First-principles data

According to PBE0-D3(BJ), the gas-phase reaction CoCp(chd) + NH3 → Co(NH2)(chd) + CpH (chd: 1,3-cyclohexadiene) (remark: not checked against measurements; a ground state's spin is unsure) has a ΔH_rxn at 298 K of 164.1 kJ/mol and a reaction entropy ΔSr (298 K, 1 bar) of 63 J/(mol K).